Formula	Case	Theory	Remark	Result
polar o-phase ZrO2 (Pca21, No. 29) with anion-site fractions of 1.56% N and 1.56% Cl	zero stress, Zr32O62NCl supercell, homogeneous polarization switching via the tetragonal phase	DFT-r2SCAN	not checked against measurements	switching barrier 48.8 meV per formula unit; energy of the reversed state relative to the start, with the dopants left in place 3.3 meV per formula unit; spontaneous polarization (half the charge switched along c) 50.4 μC/cm²
Pca2₁ Hf0.75Zr0.25O2 with 3.12% Si on the cation sites	unstressed, one Hf23Zr8SiO64 SQS, +P to −P along the lowest unconstrained path located, 32 f.u. switched	HSE06 on r²SCAN+rVV10 geometries	not checked against measurements	switching barrier 17.5 meV per formula unit
polar orthorhombic (Pca21) HfO2 with Sc on 6.25% of the cation sites and V on 6.25% of the cation sites	stress-free, one quasi-random Hf28Sc2V2O64 cell, uniform polarization reversal with the polar and spacer layers swapping roles	DFT-PBEsol	not checked against measurements; another path to the same state is lower	switching barrier 49.1 meV per formula unit
wurtzite GaN with Be on 4.17% of the cation sites and Zr on 4.17% of the cation sites	stress-free, one quasi-random Ga44Be2Zr2N48 cell, uniform polarization reversal through the layered hexagonal structure	DFT (LDA)	not checked against measurements	switching barrier 423.6 meV per formula unit; energy of the reversed state relative to the start, with the dopants left in place -1.4 meV per formula unit; spontaneous polarization (half the charge switched along c) 135.2 μC/cm²
wurtzite AlN with Ga on 4.17% of the cation sites and Gd on 4.17% of the cation sites	stress-free, one quasi-random Al44Ga2Gd2N48 cell, lowest unconstrained path found for polarization reversal in 48 formula units	HSE06 on r²SCAN+rVV10 geometries	not checked against measurements	switching barrier 83.3 meV per formula unit
polar orthorhombic (Pca21) ZrO2 with Al on 12.5% of the cation sites and compensating vacancies on 3.12% of the O sites	ε = +2% (biaxial), (111) film, Zr28Al4O62 SQS supercell, uniform P reversal, oxygen moving across the cation planes via a Pbcm structure	DFT (LDA)	not checked against measurements; the polar phase is strongly distorted	switching barrier 144.5 meV per formula unit; energy of the reversed state relative to the start, with the dopants left in place 19.3 meV per formula unit; spontaneous polarization (half the charge switched along c) 81.6 μC/cm²
polar orthorhombic (Pca21) Hf0.5Zr0.5O2 with Sr on 3.12% of the cation sites and compensating vacancies on 1.56% of the O sites	(111) thin film, -2% epitaxial strain, one Zr16Hf15SrO63 SQS supercell, lowest unconstrained path found for ferroelectric switching of 32 f.u.	r²SCAN+rVV10	not checked against measurements	switching barrier 29.6 meV per formula unit
HfO2 (polar orthorhombic, No. 29) doped with Y and Mo on 12.5% and 6.25% of the cation sites respectively	no applied stress, one quasirandom Hf26Y4Mo2O64 supercell, single-domain homogeneous reversal by way of the T phase (P4_2/nmc)	DFT-r2SCAN	not checked against measurements; probably an upper bound	switching barrier 32.2 meV per formula unit
polar orthorhombic (Pca21) HfO2 with Sr on 6.25% of the cation sites and compensating vacancies on 3.12% of the O sites	(001) thin film, -2% epitaxial strain, one Hf30Sr2O62 SQS supercell, lowest unconstrained path found for ferroelectric switching of 32 f.u.	DFT-PBEsol	not checked against measurements; the path passes a structure below both polar states	switching barrier 13.5 meV per formula unit
Ga-substituted wurtzite Zn0.67Mg0.33O (cation-site fraction 4.17%) with compensating cation vacancies (cation-site fraction 2.08%)	unstressed, one Zn29Mg16Ga2O48 SQS, +P to −P along the lowest unconstrained path located, 48 f.u. switched	DFT (LDA)	not checked against measurements	switching barrier 37.2 meV per formula unit
w-ZnO:Be with Be at 8.33% of cation sites	(0001) film, +3% biaxial strain, Zn44Be4O48 SQS cell, homogeneous polarization switching via the h-BN-like structure	DFT (LDA)	not checked against measurements	switching barrier 142.7 meV per formula unit; energy of the reversed state relative to the start, with the dopants left in place 0.1 meV per formula unit; spontaneous polarization (half the charge switched along c) 77.8 μC/cm²
polar orthorhombic (Pca21) HfO2 with Gd on 6.25% of the cation sites and compensating vacancies on 1.56% of the O sites	biaxially strained (-1%) (001) film, single Hf30Gd2O63 SQS, coherent polarization reversal by exchange of the polar and nonpolar spacer layers	DFT-r2SCAN	not checked against measurements; the band's highest image may be no saddle	switching barrier 69.6 meV per formula unit
w-GaN:Lu with Lu at 33.3% of cation sites	(0001) thin film, -2% epitaxial strain, one Ga32Lu16N48 SQS supercell, lowest unconstrained path found for ferroelectric switching of 48 f.u.	DFT-PBEsol	not checked against measurements	switching barrier 72.1 meV per formula unit
polar orthorhombic (Pca21) HfO2 with Tm on 12.5% of the cation sites and compensating vacancies on 3.12% of the O sites	unstressed, one Hf28Tm4O62 SQS, +P to −P along the lowest unconstrained path located, 32 f.u. switched	DFT-PBEsol	not checked against measurements	switching barrier 32.4 meV per formula unit
wurtzite-structure Al0.75Sc0.25N containing 8.33 at.% calcium and 8.33 at.% hafnium relative to total cations	unstressed, one Al28Sc12Hf4Ca4N48 SQS, +P to −P along the lowest unconstrained path located, 48 f.u. switched	r²SCAN+rVV10	not checked against measurements	switching barrier 53.4 meV per formula unit
wurtzite-structure AlN containing 8.33 at.% magnesium and 8.33 at.% hafnium relative to total cations	(0001) thin film, 0% epitaxial strain, one Al40Mg4Hf4N48 SQS supercell, lowest unconstrained path found for ferroelectric switching of 48 f.u.	HSE06 on r²SCAN+rVV10 geometries	not checked against measurements	switching barrier 78.0 meV per formula unit
ZrO2 (polar orthorhombic, No. 29) doped with Zn and Mo on 3.12% and 3.12% of the cation sites respectively	unstressed, one Zr30ZnMoO64 SQS, +P to −P along the lowest unconstrained path located, 32 f.u. switched	DFT (LDA)	not checked against measurements	switching barrier 18.8 meV per formula unit
wurtzite-structure AlN containing 8.33 at.% calcium and 8.33 at.% titanium relative to total cations	(0001) thin film, +3% epitaxial strain, one Al40Ca4Ti4N48 SQS supercell, lowest unconstrained path found for ferroelectric switching of 48 f.u.	DFT-r2SCAN	not checked against measurements	switching barrier 58.7 meV per formula unit
Hf0.5Zr0.5O2 (polar orthorhombic, No. 29) doped with Y and W on 12.5% and 6.25% of the cation sites respectively	no applied stress, one quasirandom Hf13Zr13Y4W2O64 supercell, single-domain homogeneous reversal by way of the T phase (P4_2/nmc)	DFT (LDA)	not checked against measurements	switching barrier 31.4 meV per formula unit; energy of the reversed state relative to the start, with the dopants left in place 1.0 meV per formula unit; spontaneous polarization (half the charge switched along c) 52.8 μC/cm²
wurtzite-structure Al0.75Sc0.25N containing 8.33 at.% zinc and 8.33 at.% titanium relative to total cations	zero pressure, single Al28Sc12Ti4Zn4N48 SQS realization, uniform (no nucleation or domain walls) switching through the layered hexagonal structure	DFT (LDA)	not checked against measurements	switching barrier 42.6 meV per formula unit; energy of the reversed state relative to the start, with the dopants left in place 7.0 meV per formula unit; spontaneous polarization (half the charge switched along c) 110.2 μC/cm²
N-doped Pca2₁ Hf0.5Zr0.5O2 with N substituting on 3.12% of the anion sublattice and compensating O vacancies on 1.56% of O sites	biaxially strained (+2%) (111) film, single Hf16Zr16O61N2 SQS, coherent polarization reversal through the tetragonal structure	r²SCAN+rVV10	not checked against measurements	switching barrier 38.3 meV per formula unit; energy of the reversed state relative to the start, with the dopants left in place -3.8 meV per formula unit; spontaneous polarization (half the charge switched along c) 44.2 μC/cm²; spontaneous polarization (normal to the film) 25.2 μC/cm²
HfO2 (polar orthorhombic, No. 29) doped with Ba and Nb on 6.25% and 12.5% of the cation sites respectively	no applied stress, one quasirandom Hf26Nb4Ba2O64 supercell, single-domain homogeneous reversal by way of the T phase (P4_2/nmc)	DFT-PBEsol	not checked against measurements	switching barrier 45.9 meV per formula unit; energy of the reversed state relative to the start, with the dopants left in place -20.5 meV per formula unit; spontaneous polarization (half the charge switched along c) 53.7 μC/cm²
polar orthorhombic Hf0.75Zr0.25O2 (S.G. 29, Pca21), 6.25% O site vacancies, uncompensated	no applied stress, one quasirandom Hf24Zr8O60 supercell, single-domain homogeneous reversal, Pbcm-mediated, O crossing from one side of the cation planes to the other	DFT-r2SCAN	not checked against measurements	switching barrier 137.4 meV per formula unit; energy of the reversed state relative to the start, with the dopants left in place 9.6 meV per formula unit; spontaneous polarization (half the charge switched along c) 66.4 μC/cm²
polar orthorhombic (Pca21) Hf0.25Zr0.75O2 with Sc on 6.25% of the cation sites and compensating vacancies on 1.56% of the O sites	unstressed, one Zr23Hf7Sc2O63 SQS, +P to −P along the lowest unconstrained path located, 32 f.u. switched	DFT-r2SCAN	not checked against measurements; its saddle is one of uniform reversal	switching barrier 33.4 meV per formula unit
polar orthorhombic (Pca21) Hf0.5Zr0.5O2 with Si on 3.12% of the cation sites and Ce on 3.12% of the cation sites	stress-free, one quasi-random Hf15Zr15SiCeO64 cell, uniform polarization reversal with the polar and spacer layers swapping roles	r²SCAN+rVV10	not checked against measurements; another path to the same state is lower	switching barrier 81.4 meV per formula unit
polar orthorhombic (Pca21) HfO2 with Mg on 6.25% of the cation sites and compensating vacancies on 3.12% of the O sites	biaxially strained (-2%) (111) film, single Hf30Mg2O62 SQS, coherent polarization reversal through the tetragonal structure	DFT-r2SCAN	not checked against measurements; the tetragonal structure is distorted	switching barrier 40.3 meV per formula unit; energy of the reversed state relative to the start, with the dopants left in place 12.2 meV per formula unit; spontaneous polarization (half the charge switched along c) 47.0 μC/cm²
polar orthorhombic (Pca21) HfO2 with Na on 6.25% of the cation sites and compensating vacancies on 4.69% of the O sites	stress-free, one quasi-random Hf30Na2O61 cell, uniform polarization reversal with oxygen crossing the cation planes, through Pbcm	DFT-r2SCAN	not checked against measurements	switching barrier 186.5 meV per formula unit; energy of the reversed state relative to the start, with the dopants left in place 19.7 meV per formula unit; spontaneous polarization (half the charge switched along c) 68.0 μC/cm²
polar orthorhombic (Pca21) HfO2 with Sc on 12.5% of the cation sites and compensating vacancies on 3.12% of the O sites	biaxially strained (-2%) (001) film, single Hf28Sc4O62 SQS, coherent polarization reversal by exchange of the polar and nonpolar spacer layers	DFT-PBEsol	not checked against measurements	switching barrier 63.0 meV per formula unit; energy of the reversed state relative to the start, with the dopants left in place 37.1 meV per formula unit; spontaneous polarization (half the charge switched along c) 49.4 μC/cm²
La-substituted wurtzite ZnO (cation-site fraction 12.5%) with compensating cation vacancies (cation-site fraction 6.25%)	zero pressure, single Zn39La6O48 SQS realization, uniform (no nucleation or domain walls) switching through the layered hexagonal structure	DFT (LDA)	not checked against measurements	switching barrier 145.9 meV per formula unit; energy of the reversed state relative to the start, with the dopants left in place 23.9 meV per formula unit; spontaneous polarization (half the charge switched along c) 86.0 μC/cm²
wurtzite AlN with Zn on 16.7% of the cation sites and Hf on 16.7% of the cation sites	(0001) film at 0% biaxial strain, one quasi-random Al32Zn8Hf8N48 cell, lowest unconstrained path found for polarization reversal in 48 formula units	DFT (LDA)	not checked against measurements	switching barrier 74.9 meV per formula unit
wurtzite GaN with Li on 12.5% of the cation sites and Hf on 25% of the cation sites	stress-free, one quasi-random Ga30Hf12Li6N48 cell, lowest unconstrained path found for polarization reversal in 48 formula units	HSE06 on r²SCAN+rVV10 geometries	not checked against measurements	switching barrier 62.0 meV per formula unit
polar orthorhombic (Pca21) ZrO2 with In on 6.25% of the cation sites and compensating vacancies on 1.56% of the O sites	(111) thin film, +2% epitaxial strain, one Zr30In2O63 SQS supercell, lowest unconstrained path found for ferroelectric switching of 32 f.u.	DFT-r2SCAN	not checked against measurements; its saddle is one of uniform reversal	switching barrier 13.9 meV per formula unit